Q: What does HSE06 give for InMg$_3$Zn$_2$ (110) (space group No. 123) (9.2 Å thick)?
A: The work function is 3.8 eV.

Task: estimate the PBEsol result for Al$_6$CoNi (11-20) (space group No. 160) (4.1 Å thick).
Answer: work function 4.3 eV